## Cl-covered Ge(001)-2×1, neutral S atom on Ge's site, 1.28 nm² cell
r2SCAN+rVV10 results
remark: includes a rearrangement of the surface
avg. S-host bond length (top atomic layer): 2.39 Å
mean S–host bond length at a layer-3 site between the dimer rows: 2.39 Å
average length of the S–host bonds in the third atomic layer, directly beneath a dimer row: 2.39 Å